Computed values

## Fe3Co (101) surface (#71), half a layer of Fe termination above Fe and Co
r²SCAN results
moment within spheres of topmost atoms (Fe): 3.10 μB
moment within spheres of topmost atoms (Co): 1.98 μB